DFT results

Calculations on a vanadium-on-W substitution in strontium cobalt tungstate (P2<sub>1</sub>/c) (1-in-4 replacement) with WC yield a net spin moment of the cell of 13 μB and a largest spin moment on one atom of 2.671 μB.
Calculations on a Se-on-Cl substitution in LuLiRb<sub>2</sub>Cl<sub>6</sub> (Fm-3m) (doped with 8.33% selenium) with optB88-vdW yield a net spin moment of the cell of 1 μB and a largest spin moment on one atom of 0.748 μB.
With rVV10, we obtain for a Sb-on-S substitution (4-fold site) in Bi<sub>2</sub>OS<sub>2</sub> (Cmme) (1-in-12 replacement) (remark: doubtful) a net spin moment of the cell of 0.254 μB and a largest spin moment on one atom of 0.084 μB.
With TASK, we obtain for a neutral vacant Cl site in InScRb<sub>2</sub>Cl<sub>6</sub> (R-3) (supercell of 30 atoms) a net spin moment of the cell of 1 μB and a largest spin moment on one atom of 0.318 μB.
Calculations on a neutral vacant Cu site (site 1 of 2) in rubidium copper trichloride (C2/c) (supercell of 40 atoms) with DFT-PBEsol yield a net spin moment of the cell of 5 μB and a largest spin moment on one atom of 0.504 μB.
With SCAN+rVV10, we obtain for a neutral Cr antisite on the Tl site in PbCr<sub>2</sub>Tl<sub>2</sub>O<sub>8</sub> (R-3m) (supercell of 26 atoms) a net spin moment of the cell of 5 μB and a largest spin moment on one atom of 2.817 μB.
Calculations on a neutral Cu interstitial in LaBSiO5 (P31) (24-atom cell) with DFT-r2SCAN yield a net spin moment of the cell of 1 μB.
With DFT-PBEsol, we obtain for As substituting for Se (site 1 of 2) in beta-SeO2 (Pmc21) (1 in 8) a net spin moment of the cell of 1 μB and a largest spin moment on one atom of 0.350 μB.
Calculations on a Ge-on-In substitution in Ga<sub>5</sub>InS<sub>6</sub> (P3m1) (1-in-4 replacement) with r2SCAN+rVV10 (remark: doubtful: the moment doesn't fit the electron count, so bands are partly filled on this k-mesh) yield a net spin moment of the cell of 0.556 μB and a largest spin moment on one atom of 0.099 μB.
With DFT (LDA), we obtain for the neutral F interstitial in ScY<sub>3</sub>O<sub>6</sub> (Cmc2<sub>1</sub>) (supercell of 40 atoms) (remark: doubtful) a net spin moment of the cell of 0.000 μB and a largest spin moment on one atom of 0.000 μB.
Calculations on a neutral Se antisite on the Na site (site 1 of 4) in MgNa<sub>4</sub>Si<sub>2</sub>Se<sub>6</sub> (C2) (supercell of 26 atoms) with TM yield a net spin moment of the cell of 1 μB and a largest spin moment on one atom of 0.379 μB.
Calculations on a neutral vacant Mg site (site 3 of 3) in Ni<sub>3</sub>Mg<sub>5</sub>O<sub>8</sub> (R-3m) (supercell of 32 atoms) with DFT-r2SCAN yield a net spin moment of the cell of 10 μB and a largest spin moment on one atom of 1.639 μB.
With DFT-r2SCAN, we obtain for Re substituting for Mo (site 2 of 4) in a sheet of TiMo4S8Se2 (1 in 8) (remark: doubtful) a net spin moment of the cell of 0.333 μB and a largest spin moment on one atom of 0.095 μB.
Calculations on a Fe-on-Pd substitution (site 1 of 7) in Au<sub>3</sub>Pd<sub>13</sub> (Amm2) (1-in-26 replacement) with DFT-HSE06 (remark: doubtful) yield a net spin moment of the cell of 11.86 μB.
Calculations on a S-on-Cl substitution (2-fold site) in IrNaK<sub>2</sub>Cl<sub>6</sub> (I4/m) (1-in-18 replacement) with DFT-r2SCAN yield a net spin moment of the cell of 1 μB and a largest spin moment on one atom of 0.345 μB.
With DFT-PBEsol, we obtain for a neutral vacant Li site in hexagonal potassium lithium sulfate (supercell of 42 atoms) a net spin moment of the cell of 1 μB and a largest spin moment on one atom of 0.066 μB.
With optB88-vdW, we obtain for an Ag-on-W substitution in triclinic copper(II) tungstate (1-in-4 replacement) (remark: not the ground state; doubtful) a net spin moment of the cell of 0.100 μB and a largest spin moment on one atom of 0.030 μB.
Calculations on a neutral vacant Zn site (6-fold site) in WZn<sub>2</sub>MgO<sub>6</sub> (R3) (supercell of 40 atoms) with optB88-vdW yield a net spin moment of the cell of 0.003 μB and a largest spin moment on one atom of 0.000 μB.
With DFT-HSE06, we obtain for a neutral vacant S site in a sheet of Hf<sub>3</sub>S<sub>3</sub>Se<sub>2</sub>Te (supercell of 36 atoms) (remark: doubtful) a net spin moment of the cell of 0.000 μB.
With MVS, we obtain for a Se-on-S substitution in CrKS<sub>2</sub>O<sub>8</sub> (P-3) (1-in-6 replacement) a net spin moment of the cell of 8.997 μB and a largest spin moment on one atom of 2.863 μB.
With TPSS, we obtain for a Mn-on-Li substitution (12-fold site) in PtLi<sub>8</sub>O<sub>6</sub> (R-3) (doped with 12.5% manganese) a net spin moment of the cell of 4 μB and a largest spin moment on one atom of 3.453 μB.
With mTASK, we obtain for a Te-on-Ga substitution in wurtzite gallium(III) arsenide (1-in-18 replacement) a net spin moment of the cell of 1 μB and a largest spin moment on one atom of 0.270 μB.
With PBEsol+SOC, we obtain for Co substituting for Nb (3-fold site) in Ba5Nb4O15 (P-3m1) (1 in 4) a net spin moment of the cell of 2.002 μB, a largest spin moment on one atom of 1.116 μB and a largest orbital moment on one atom, in size of 0.011 μB.
Calculations on a Bi-on-Si substitution in orthorhombic barium orthosilicate (Pnma) (1-in-4 replacement) with DFT-PBEsol yield a net spin moment of the cell of 1 μB and a largest spin moment on one atom of 0.295 μB.